Computed values

## hydrogen-terminated silicon (110) with one Si-H bond per top-layer atom, etch step (*Si)(*SiH)2SiH + HF(g) + HF(g) → (*Si)(*SiH)2SiF + HF(g) + H2(g) (HF replacing H, with a second HF as the proton's relay), 1.25 nm² surface cell
transition-state theory on HSE06-D3(BJ)//r²SCAN+rVV10 with a ωB97M-V cluster correction results
remark: r2SCAN+rVV10 missed its lab check on barriers
common logarithm of the rate coefficient in s⁻¹ for crossing the barrier from the adsorbed state at 25 °C: -12.6
common logarithm of the rate coefficient in s⁻¹ for crossing the barrier from the adsorbed state at 250 °C: -2.5
common logarithm of the rate coefficient in s⁻¹ for crossing the barrier from the adsorbed state at 600 °C: 2.8

## α-quartz SiO2(0001) with 9.7 × 10¹⁴ F atoms/cm², etch step (*O)2SiF2 + HF(g) + HF(g) → (*O)SiF3 + *OH + HF(g) (HF breaking the Si-O back bond, with a second HF as the proton's relay), 1.44 nm² surface cell
transition-state theory on r²SCAN+rVV10 results
remark: this method missed its lab check on barriers
common logarithm of the rate coefficient in s⁻¹ for crossing the barrier from the adsorbed state at 25 °C: -2.8
common logarithm of the rate coefficient in s⁻¹ for crossing the barrier from the adsorbed state at 250 °C: 2.6
common logarithm of the rate coefficient in s⁻¹ for crossing the barrier from the adsorbed state at 600 °C: 5.4

## otherwise H-covered Ge(001)-2×1, reaction Ga(CH3)2* + H* → GaCH3* + CH4(g) (elimination from an adsorbed fragment; the group's CH3 leaves with the other site's H) at neighbouring atoms of two dimers in one row (Ge-Ga(CH3)2 and Ge-H), 2.56 nm² cell
transition-state theory on RPBE//r²SCAN+rVV10 results
remark: not checked against measurements
log10 of the rate coefficient for crossing the barrier, in s⁻¹, at 300 °C: -1.4
log10 of the rate coefficient for crossing the barrier, in s⁻¹, at 400 °C: 0.7
log10 of the rate coefficient for crossing the barrier, in s⁻¹, at 500 °C: 2.3

## H-covered Si(001)-2×1, reaction H* + H* → H2(g) (recombinative desorption) at facing atoms of two dimer rows (Si-H and Ge-H), 2.36 nm² cell
transition-state theory on HSE06-D3(BJ)//r²SCAN+rVV10 results
remark: r2SCAN+rVV10 missed its lab check on barriers; the path was followed in a higher electronic state
log10 of the rate coefficient for crossing the barrier, in s⁻¹, at 400 °C: -3.7
log10 of the rate coefficient for crossing the barrier, in s⁻¹, at 600 °C: 0.2
log10 of the rate coefficient for crossing the barrier, in s⁻¹, at 800 °C: 2.7
log10 of the rate coefficient for crossing the barrier, in s⁻¹, at 1000 °C: 4.4

## 4H-SiC(0001), with one H on each top Si atom, etch step (*C)2SiF2 + HF(g) + H2O(g) → (*C)SiF3 + *CH + H2O(g) (HF breaking the Si-C back bond, with H2O as the proton's relay; once the site has reacted with 1 HF), 0.98 nm² cell
transition-state theory on rev-vdW-DF2//r²SCAN+rVV10 results
remark: r2SCAN+rVV10 missed its lab check on barriers; on the hexagonally stacked one of this polytype's two terraces
common logarithm of the rate coefficient in s⁻¹ for crossing the barrier from the adsorbed state at 25 °C: -27.7
common logarithm of the rate coefficient in s⁻¹ for crossing the barrier from the adsorbed state at 250 °C: -11.6
common logarithm of the rate coefficient in s⁻¹ for crossing the barrier from the adsorbed state at 600 °C: -3.0

## NH2/NH-terminated β-Si3N4(0001) (6.0 NH2 nm⁻², 6.0 NH nm⁻²), reaction N-Hf(NMe2)3* + NH3 + NH3 → N-Hf(NH2)(NMe2)2* + HNMe2 + NH3 (co-reactant's ligand exchange; following N-H* + Hf(NMe2)4 → N-Hf(NMe2)3* + HNMe2; the grafted Hf is bonded to one NH and one NH2 of the surface), 1.50 nm² surface cell
transition-state theory on rev-vdW-DF2//r²SCAN+rVV10 results
remark: r2SCAN+rVV10 missed its lab check on barriers; the products lie above the transition state
log10 of the rate coefficient in s⁻¹ for crossing the barrier out of the adsorbed state at 100 °C: 0.0
log10 of the rate coefficient in s⁻¹ for crossing the barrier out of the adsorbed state at 200 °C: 2.4
log10 of the rate coefficient in s⁻¹ for crossing the barrier out of the adsorbed state at 300 °C: 4.0
log10 of the rate coefficient in s⁻¹ for crossing the barrier out of the adsorbed state at 400 °C: 5.1

## hydroxylated α-Al2O3 substrate, (0001) face, bridging OH site density 15.3 nm⁻², reaction O-H* + AlBr3 → O-AlBr2* + HBr (first ligand exchange), 1.37 nm² surface cell
transition-state theory on ωB97M-V//r²SCAN+rVV10 results
remark: r2SCAN+rVV10 missed its lab check on barriers; the products lie above the transition state
log10 of the rate coefficient in s⁻¹ for crossing the barrier out of the adsorbed state at 100 °C: -2.0
log10 of the rate coefficient in s⁻¹ for crossing the barrier out of the adsorbed state at 200 °C: 1.2
log10 of the rate coefficient in s⁻¹ for crossing the barrier out of the adsorbed state at 300 °C: 3.3
log10 of the rate coefficient in s⁻¹ for crossing the barrier out of the adsorbed state at 400 °C: 4.8